Computed values

Within r2SCAN meta-GGA, MnFe6CoRhPt (P4mm) is found to have a bulk modulus of 190 GPa.

Within r2SCAN meta-GGA, ReTi on amorphous ZrO2 (remark: a learned potential made the glass) is found to have a metal work function after separation from the dielectric of 3.70 eV and an unrelaxed interfacial separation energy per unit area of 3.92 J/m^2.

Within r²SCAN+rVV10, a cubic GaSb(110)/hexagonal SrAs(101̄0) stack is found to have a W_sep of 0.985 J/m^2, a shortest nearest-neighbor distance across the interface of 2.61 Å and an interface dipole of 1.83 eV.

Within r²SCAN+rVV10, InGeSbO6 (P321) is found to have a volumetric mass density of 6.76 g/cm^3, an energy above the convex hull of competing phases of -14 meV/atom and a cohesive energy per atom of 4.80 eV atom⁻¹.

a tetragonal CuGaSe₂(101)/tetragonal Cu₂ZnGeSe₄(101) stack was studied in r²SCAN+rVV10, where its W_sep equals 1.35 J/m^2, its shortest nearest-neighbor distance across the interface equals 2.38 Å and its interface dipole equals -0.374 eV.

a ZnS₁₋ₓTeₓ (x = 0.5)/InₓAl₁₋ₓP (x = 0.125) heterostructure on GaAs₀.₇₁P₀.₂₉(110) was studied in HSE06 with spin–orbit coupling, where its valence band offset ΔEv (positive if lower in In₀.₁₂₅Al₀.₈₇₅P) equals 0.451 eV, its calculated Eg(ZnS₀.₅Te₀.₅) equals 2.21 eV and its calculated Eg(In₀.₁₂₅Al₀.₈₇₅P) equals 2.16 eV.

tetragonal HfO₂(001) with a cubic TaN(100) overlayer was studied in r²SCAN+rVV10 with HSE06 band edges (remark: this method failed a lab check: a barrier's change between two metals on one substrate), where its electron injection barrier equals 1.17 eV and its hole injection barrier equals 5.14 eV.

the CaWO₄(001)–Re(0001) interface was studied in r²SCAN+rVV10 (remark: this method failed a lab check: a work of adhesion's change between two substrates), where its W_sep equals 1.03 J/m^2, its Wad (capped at 2γ_metal) equals 1.03 J/m^2 and its Young contact angle θY equals 133 degrees.

two-layer CuC₂S₂O₆F₆ was studied in r²SCAN+rVV10, where its work of separation W_sep equals 0.170 J/m^2, its interlayer sliding stiffness equals 12.3 GPa/nm and its interlayer distance between facing atomic planes equals 2.38 Å.

a cubic Li₂Te(111)/trigonal BaMg₂As₂(0001) stack was studied in r²SCAN+rVV10, where its W_sep equals 1.04 J/m^2, its shortest nearest-neighbor distance across the interface equals 2.59 Å and its interface dipole equals -0.875 eV.

Within r²SCAN+rVV10 with HSE06 band edges, cubic NaCl(110) on an ilmenite-type CaSnO₃(011̄2) substrate, lattice match 4 is found to have a valence band offset ΔEv (positive if lower in CaSnO₃) of -0.624 eV and a conduction band offset ΔEc (positive if lower in CaSnO₃) of 1.26 eV.

monolayer TeO₂ stacked on monolayer GeS was studied in r²SCAN+rVV10, where its binding energy between the layers equals 16.8 meV/Å^2, its vdW gap width equals 2.99 Å and its interface dipole equals -0.0853 eV.

Within r²SCAN+rVV10, a fcc Pt(111)/orthorhombic YAlO₃(110) stack, lattice match 3 (remark: this method failed a lab check: work of separation) is found to have a W_sep of 1.33 J/m^2.

Within r²SCAN+rVV10 with HSE06 band edges, cubic BaSe(100) on a trigonal GeO₂(101̄1) substrate is found to have a valence band offset ΔEv (positive if lower in GeO₂) of 2.81 eV and a conduction band offset ΔEc (positive if lower in GeO₂) of 0.0463 eV.

Within r²SCAN+rVV10, the BeO(112̄0)–V(110) interface is found to have an interfacial spacing d of 2.03 Å.

trigonal GeO₂(101̄0) with an orthorhombic NiSi(001) overlayer was studied in r²SCAN+rVV10 with HSE06 band edges (remark: this method failed a lab check: a barrier's change between two metals on one substrate), where its electron injection barrier equals 1.56 eV and its hole injection barrier equals 3.88 eV.

Ba₃TiO₅ (I4/mcm) was studied in r2SCAN meta-GGA, where its bulk modulus equals 75 GPa.

a cubic Co₂MnSi(110)/rhombohedral B₆As(011̄2) stack was studied in r²SCAN+rVV10 (remark: this method failed a lab check: work of separation), where its W_sep equals 3.04 J/m^2.

Within r²SCAN+rVV10 with HSE06 band edges, Fm-3m TiN(100) on F-43m TiCoSb(100) (remark: this method failed a lab check: a barrier's change between two metals on one substrate) is found to have an electron injection barrier of 0.417 eV and a hole injection barrier of 0.983 eV.

Within r²SCAN+rVV10, the ZnO(101̄0)–Rh(001) interface is found to have an interfacial spacing d of 1.98 Å.

a cubic LaAlO₃(110)/cubic CsPbF₃(110) stack was studied in r²SCAN+rVV10, where its W_sep equals 1.10 J/m^2, its shortest nearest-neighbor distance across the interface equals 1.84 Å and its interface dipole equals 1.08 eV.

Within r²SCAN+rVV10, a hexagonal Zr(0001)/B2 YAg(111) stack is found to have a W_sep of 2.50 J/m^2, a shortest nearest-neighbor distance across the interface of 2.76 Å and a contact potential difference Φ(Zr) − Φ(YAg) of 0.883 eV.

LaScO3/CaSnO3 on NdScO3(001) was studied in a dielectric-dependent hybrid with spin–orbit coupling, where its valence band offset ΔEv (positive if lower in CaSnO₃) equals 0.781 eV, its calculated Eg(LaScO₃) equals 6.18 eV and its calculated Eg(CaSnO₃) equals 4.69 eV.

La/BP(110) was studied in r²SCAN with HSE06 band edges (remark: this method failed a lab check: a barrier's change between two contacts on one III–V crystal; this method failed a lab check: a barrier's change between two nitrides or other such compounds on Si or Ge), where its electron injection barrier equals 1.24 eV and its hole injection barrier equals 0.705 eV.